| Crystal | Symmetry | Case | lab value | Method | Remark | Result |
|---|---|---|---|---|---|---|
| N2ScZr | Pmmn | 2 + 2 superlattice | - | PBEsol+SOC | - | theoretical energy band gap 0.00 eV |
| chalcopyrite-type LiN2P | - | at 20 GPa | - | GGA-PBEsol | doubtful | lattice thermal conductivity parallel to c (300 K) 88.94 W/mK |
| Sc2AlC2 | I4/mmm | - | - | GGA-PBEsol | - | E_form -0.46 eV/atom |
| W4Al2CN | P-3m1 | - | - | PET-MAD-S 1.6 (machine-learned potential) | - | elastic stiffness c44 126.8 GPa; Poisson's ratio from the Hill-averaged bulk and shear moduli 0.294; longitudinal wave velocity of the polycrystalline aggregate 5.295 km/s; polycrystalline shear wave velocity 2.858 km/s; elastic Debye temperature θ_D 405.9 K |
| ordered Ga0.5In0.5N | P-4m2 | - | - | LAK | - | hole conductivity effective mass (directional harmonic mean) 0.232 mₑ |
| NbSiC2 | P3m1 | - | - | r²SCAN | - | bulk modulus B 199 GPa |
| B2 CuPd | - | - | - | GGA-PBE | doubtful | electronic density of states near the Fermi level (within about 0.2 eV) 0.677 states/eV per atom |
| zinc blende InP | - | -0.75% uniaxial strain along [001] | unstrained InP (cubic (-43m), F-43m): band gap 1.35 eV | DFT-LDA | - | theoretical energy band gap 0.57 eV |